Computed values

## Al(CH₃)I₂(ads) → Al(CH₃)I(ads) + I(ads) on Al₃Sc(111) with mixed Al/Sc termination
r2SCAN+rVV10//rev-vdW-DF2 results
remark: the same calculation in rev-vdW-DF2 missed its lab check
transition-state energy relative to the adsorbed reactant: 0.05 eV
TS energy vs. gas-phase reactant: -2.21 eV

## gaseous ZrCp(NMe2)2⁺, singlet, cation of: (cyclopentadienyl)bis(dimethylamido)zirconium
ωB97X-D3(BJ) results
energy of zero-point vibrations: 6.831 eV

## gaseous Ru(CO)4(SMe2), name: tetracarbonyl(dimethyl sulfide)ruthenium
PBE0-D3(BJ)//ωB97X-D3(BJ) results
remark: not checked against measurements
IP_vert: 7.74 eV
adiabatic ionization energy (AIE): 6.79 eV
electron affinity (adiabatic, anion in loosely held pieces): 1.04 eV
VDE of the anion (dissociated into weakly bound fragments): 3.04 eV

## a-GaZnO (Ga:Zn = 2:1), O atom (bonded to 3 Ga at 1.80 to 2.04 Å), defect-free, quenched sample 2
LAK on r2SCAN geometries results
remark: such values missed their lab check; a learned potential made the glass
C_Q(¹⁷O): 4.42 MHz

## non-crystalline Si₃N₄ functionalized with NH₂ at 4.3 groups/nm² and NH at 4.3 groups/nm², surface Si atom (bonded to 3 N, and to O of the adsorbate; 2.3 Å below the adsorbate-free surface's top heavy atom) beside reacted O2 (split into O (on N) and O (on Si)), coverage 0.86 per nm²
r2SCAN ΔSCF on r2SCAN+rVV10 geometries results
remark: its lab check passed, but had no case like this; one small patch, and a learned potential made the glass; the surface is metastable, as it has a lower form; other products may be lower
Si 2p3/2 core-level binding energy (CLBE, from the surface's pre-adsorption vacuum level, aligned to one measured peak): 105.12 eV
Si 2p3/2 chemical shift referenced to the substrate's own Si 2p3/2 line: -0.11 eV
Si 2p3/2 XPS shift due to initial-state effects, measured from the substrate's own peak: -0.26 eV
Si 2p3/2 final-state shift vs. the substrate line: 0.15 eV

## a-Ta₂O₅ with an OH site density of 4.7 sites/nm², reaction O-H* + Mo(NMe2)4 → O-Mo(NMe2)3* + HNMe2 (with further changes of bonds; Mo(NMe2)4 = tetrakis(dimethylamido)molybdenum), 1.27 nm² cell, gas at 10 Pa
transition-state theory on HSE06-D3(BJ)//r2SCAN+rVV10 results
remark: r2SCAN+rVV10 missed its lab check on sticking probabilities; a spin crossing wasn't calculated; its electronic state is in doubt; one patch of a glass that a learned potential made; other bonds change too; the path was followed in a higher electronic state; the slab has a lower form; with estimated vibrations
log10(k_rev/s⁻¹) at 250 °C: -16.2

## CaTiO₃ in its perovskite form, (001) film at -1% biaxial strain, space group Pm, pseudocubic axes a ≤ b
PBEsol results
remark: the same calculation in r2SCAN+rVV10 missed its lab check; functionals disagree on whether it's polar; the cell is polar, so this may be a frozen ferroelectric's response; r2SCAN+rVV10 missed a lab check of how strain shifts anatase's soft mode
soft phonon frequency for polarization along a: 132 1/cm
b-axis soft-mode frequency: 113 1/cm
soft-mode frequency along the c axis: 115 1/cm
relative weight of the soft mode in the phonon part of the permittivity (E ∥ a): 0.72
soft-mode share of the b-axis lattice permittivity: 0.35
Δε_soft/ε_ion along c: 0.72

## CH₂C(NH₂)NH₂/NiSi(111) with mixed Ni/Si termination
rev-vdW-DF2 results
remark: this method missed its lab check on binding energies
adsorption free energy in the harmonic approximation at 200 °C and 10 Pa: -0.81 eV
adsorption free energy in the harmonic approximation at 300 °C and 10 Pa: -0.52 eV
adsorption free energy in the harmonic approximation at 400 °C and 10 Pa: -0.24 eV

## Si(100)-(2×1), with one H on each dimer atom, band of the Si-H stretch of SiH bonded to three Si (2 modes per cell) at the reacting site before the step Si-H* + SiMe3Cl → Si-SiMe3* + HCl, 1.2 nm² cell
r2SCAN+rVV10 results
intensity-weighted mean harmonic frequency: 2156 1/cm
ν_anh (Morse estimate): 2075 1/cm
harmonic frequency with H replaced by D: 1551 1/cm

## L12 Cu₃Au, r2SCAN structure
r2SCAN results
average Fermi velocity: 10.8 ×10⁵ m/s

## *SiI₃N(CH₃)₂ decomposition to *N(CH₃)₂ + *SiI₃ over the Si-terminated (021) facet of ZrSi₂ (lattice constants c < a < b)
rev-vdW-DF2 results
remark: not checked against measurements
reaction energy with each species adsorbed separately: -1.38 eV

## a-TiO₂ with an OH site density of 4.1 sites/nm², MoCl5 adsorbed on a full inhibitor layer of butylphosphonic acid (bound by BuPO3H2 + OH* → PC4H10O3* + H2O; 3.4 per nm²), 1.46 nm² cell
r2SCAN+rVV10 results
remark: not checked against measurements; one patch of a glass that a learned potential made
non-dissociative adsorption energy (negative if bound): -0.74 eV

## AlClI₂/CoAl(110) with mixed Al/Co termination
optB88-vdW//rev-vdW-DF2 results
remark: the same calculation in rev-vdW-DF2 missed its lab check; an adsorbate has partly split; some starts fell apart, so it may be short-lived
adsorption energy (negative values indicate binding): -3.33 eV
ΔE_form (ref. Al(s), HCl(g), HI(g), H₂(g)): -6.38 eV

## adsorbate-free Mo(110), surface Mo atom (bonded to 10 Mo, and to Mo of the adsorbate; level with the adsorbate-free surface's top heavy atom; one of 2 alike) beside reacted MoCl5 (split into ClMo (on Mo) and 4 × Cl (on Mo)), coverage 0.89 per nm²
r2SCAN on r2SCAN+rVV10 geometries results
remark: other products may be lower
initial-state Bader charge of Mo (no core hole): 0.00 e
final-state partial charge on Mo from Bader analysis, including the charge of the core hole: -0.47 e

## V_O + H near the interface of a-Al₂O₃ on a-SiO₂, 1.2 Å into the amorphous Al2O3 from interface 1
HISS results
remark: one site in one model; the passivant doesn't stay bonded at the defect; includes a wider rearrangement of the stack; the same calculation in HSE06 missed its lab check
+3/+1 trap level above the valence band edge of amorphous Al₂O₃: 2.82 eV

## LuAg₄ in No. 87, r2SCAN structure
r2SCAN with spin–orbit coupling + Boltzmann transport with a constant mean free path results
remark: not checked against measurements
three-axis average of the transverse orbital MR at a field-mean free path product of 100 T nm: 1.1 %
three-axis average of the transverse orbital MR at a field-mean free path product of 1000 T nm: 32 %
longitudinal orbital MR ratio [ρ(B) − ρ(0)]/ρ(0) at Bℓ = 100 T nm, three-axis mean: 0.70 %
longitudinal orbital MR ratio [ρ(B) − ρ(0)]/ρ(0) at Bℓ = 1000 T nm, three-axis mean: 19 %